- In$_{7}$Te$_{10}$ (R32): HSE06 hybrid DFT computed band gap 1.7 eV
- Bi$_{16}$Mg$_{7}$PtO$_{48}$ (Fmmm): r2SCANh net spin moment 0.0 μB/atom
- CoNbTe$_{2}$ (P2$_{1}$/c): r2SCAN+rVV10 maximum on-site magnetic moment 1.23 Bohr magnetons, saturation magnetisation μ_0M_s 0.00 T, modulus of the electron spin polarization P(E$_{F}$) 0.00 %, energy of the lowest non-ferromagnetic order relative to the ferromagnetic state -8 meV per magnetic atom
- BaCa$_{6}$O(PO$_{4}$)$_{4}$ (R-3m), (01-12)-oriented surface: r2SCAN meta-GGA surface energy per unit area 0.9 J/m2
- Sr$_{2}$Au$_{3}$Zn$_{5}$ (Ibam), (3 2 1)-oriented surface: r2SCAN meta-GGA electron work function 3.5 eV
- HfAsSe (Immm): r2SCAN+rVV10 shear modulus 75 GPa, E-modulus 184 GPa
- V$_{2}$AlN (P6$_{3}$/mmc): r2SCAN meta-GGA bulk elastic modulus 171 GPa
- ZrTaC$_{2}$ (R-3m), neutral vacancy on the C sublattice: r2SCAN with the RPA's correction RPA-corrected carbon vacancy formation energy 1.18 eV